RPA@r2SCAN predicts that Ru5PtAl6 (space group C2/m) has a mixing energy relative to RuAl and PtAl in the Pm3̄m structure of -83.42 meV per atom.